Ga2AlAs3 (space group Cm) by GGA-PBE => volume 23.8 Å³ per atom
Pb2OS (space group P-4m2) by rev-vdW-DF2 => lowest optical phonon at the zone centre (negative if imaginary) -128.1 cm⁻¹
SrMg2P2 (space group P-3m1) by GW (G₀W₀@PBE) => calculated smallest direct gap 2.964 eV
CdTaO3 (space group Pm-3m) by GGA-PBEsol => volume 12.7 Å³ per atom